ordered ZrI1.5Cl0.5 (space group Pmn21, No. 31) / r2SCAN+rVV10 / conduction-band density of states effective mass: 4.80 m_0 / effective electron mass m_n* in the direction of lowest mass: 0.44 m_0 / energy of the next band above the CBM at the same k-point, relative to the CBM: 0.01 eV / m*_DOS,h: 1.50 m_0 / m_h* along the lightest direction: 0.93 m_0 / highest hole effective mass in any crystal direction: 1.22 m_0
AuCl (space group I41/amd) / r²SCAN / conduction-band density of states effective mass: 0.24 m_0 / effective electron mass m_n* in the direction of lowest mass: 0.23 m_0 / m*_e along the heaviest axis: 0.27 m_0 / energy of the next band above the CBM at the same k-point, relative to the CBM: 0.13 eV / m*_DOS,h: 0.91 m_0 / m_h* along the lightest direction: 0.25 m_0
ordered Mg0.5Zn0.5SiO3 (space group Pbcn, No. 60) / r²SCAN / conduction-band density of states effective mass: 0.48 m_0 / effective electron mass m_n* in the direction of lowest mass: 0.46 m_0 / m*_e along the heaviest axis: 0.51 m_0 / energy of the next band above the CBM at the same k-point, relative to the CBM: 1.74 eV / m*_DOS,h: 11.87 m_0 / m_h* along the lightest direction: 8.91 m_0
alpha-quartz GeO2 (space group P3121, No. 152) / r²SCAN / conduction-band density of states effective mass: 0.42 m_0 / effective electron mass m_n* in the direction of lowest mass: 0.40 m_0 / m*_e along the heaviest axis: 0.44 m_0 / energy of the next band above the CBM at the same k-point, relative to the CBM: 4.29 eV / m*_DOS,h: 24.05 m_0 / m_h* along the lightest direction: 4.44 m_0
CsAu3Se2 (space group P-3m1, No. 164) / r2SCAN+rVV10 / conduction-band density of states effective mass: 0.73 m_0 / effective electron mass m_n* in the direction of lowest mass: 0.33 m_0 / m*_e along the heaviest axis: 0.35 m_0 / energy of the next band above the CBM at the same k-point, relative to the CBM: 0.85 eV / m*_DOS,h: 1.09 m_0 / m_h* along the lightest direction: 0.48 m_0
TaTe4I (space group P-1, No. 2) / r2SCAN+D4 / conduction-band density of states effective mass: 2.40 m_0 / minimum CB to CB+1 separation ΔE_min around the CBM: 0.57 eV / effective electron mass m_n* in the direction of lowest mass: 0.46 m_0 / m*_e along the heaviest axis: 2.55 m_0 / energy of the next band above the CBM at the same k-point, relative to the CBM: 1.15 eV / m*_DOS,h: 0.84 m_0
double perovskite Ba2YBiO6 / r²SCAN / conduction-band density of states effective mass: 1.08 m_0 / effective electron mass m_n* in the direction of lowest mass: 0.51 m_0 / m*_e along the heaviest axis: 0.51 m_0 / energy of the next band above the CBM at the same k-point, relative to the CBM: 3.95 eV / m*_DOS,h: 7.23 m_0 / m_h* along the lightest direction: 2.20 m_0
Tl3In5Se8 (space group P422) / r2SCAN+rVV10 / conduction-band density of states effective mass: 0.42 m_0 / effective electron mass m_n* in the direction of lowest mass: 0.41 m_0 / m*_e along the heaviest axis: 0.45 m_0 / energy of the next band above the CBM at the same k-point, relative to the CBM: 1.23 eV / m*_DOS,h: 0.59 m_0 / m_h* along the lightest direction: 0.34 m_0
perovskite TlCrO3 / r²SCAN / conduction-band density of states effective mass: 0.50 m_0 / effective electron mass m_n* in the direction of lowest mass: 0.46 m_0 / m*_e along the heaviest axis: 0.52 m_0 / energy of the next band above the CBM at the same k-point, relative to the CBM: 1.77 eV / m*_DOS,h: 4.33 m_0 / m_h* along the lightest direction: 3.02 m_0
InOI (space group Pmmn, No. 59) / r²SCAN / conduction-band density of states effective mass: 0.23 m_0 / effective electron mass m_n* in the direction of lowest mass: 0.20 m_0 / m*_e along the heaviest axis: 0.29 m_0 / energy of the next band above the CBM at the same k-point, relative to the CBM: 2.23 eV / m*_DOS,h: 3.55 m_0 / m_h* along the lightest direction: 0.39 m_0
BaHgSe2 (space group Pnma, No. 62) / r2SCAN+rVV10 / conduction-band density of states effective mass: 0.26 m_0 / effective electron mass m_n* in the direction of lowest mass: 0.15 m_0 / m*_e along the heaviest axis: 0.43 m_0 / energy of the next band above the CBM at the same k-point, relative to the CBM: 0.63 eV / m*_DOS,h: 0.83 m_0 / m_h* along the lightest direction: 0.22 m_0
SnTa2O6 (space group P-31m, No. 162) / r2SCAN+rVV10 / conduction-band density of states effective mass: 3.85 m_0 / effective electron mass m_n* in the direction of lowest mass: 0.86 m_0 / m*_e along the heaviest axis: 1.27 m_0 / energy of the next band above the CBM at the same k-point, relative to the CBM: 0.77 eV / m*_DOS,h: 0.64 m_0 / m_h* along the lightest direction: 0.57 m_0